DFT results

Compound & Symmetry & Case & Method & Remark & Result \\
\hline
La2Rh3Au & R-3m & neutral Au vacancy, 24-atom cell, from the pure elements & HSE06 & doubtful: it includes the strain energy of another functional's geometry & formation enthalpy 2.44 eV \\
HfTa3V8 & P3m1, no. 156 & Bi replacing Ta (next to 4 Ta and 12 V), x_Bi = 16.7% & PBEsol & - & D(E) averaged from about 0.4 eV below to about 0.4 eV above EF 1.167 states/eV per atom \\